crystal & space group & system & method & remark & result \\
\hline
rhombohedral B₂O₆PtSr & No. 148 & In-for-B substitution, site fraction 1/8 & optB86b-vdW & doubtful: it includes the strain energy of another functional's geometry & substitution energy 4.11 eV \\
Ti4MnCo3 & P4/mmm & - & PET-OMat-S (machine-learned potential) & - & average volume per atom 13.2 Å³/atom \\
cubic Nb₆RhW & No. 200 & - & MS-PBEl & - & DOS within ~0.4 eV of EF 0.969 states/eV per atom \\
NiCu2Sn4 & C2/m & (001) surface, 10.3 Å film & HSEsol & doubtful: it includes the strain energy of another functional's geometry & surface energy γ 0.84 J/m^2 \\